Calculated properties

## amorphous InGaZnO4 with 6.9 OH per nm², surface O atom (bonded to Zn and Ga, and to C of the adsorbate; 0.4 Å below the adsorbate-free surface's top heavy atom) beside intact adsorbed CF2, coverage 0.86 per nm²
r²SCAN+rVV10 results
remark: one small patch, and a learned potential made the glass; the surface is metastable, as it has a lower form; a bond of the surface opens
bond length O-Zn: 1.96 Å
bond length O-Ga: 2.08 Å
bond length O-C (to the adsorbate): 1.38 Å